First-principles data

When SnGe2O6 (space group C222) is calculated with GGA-PBE (remark: doubtful: it includes the strain energy of another functional's geometry), the E_form is -1.39 eV/atom.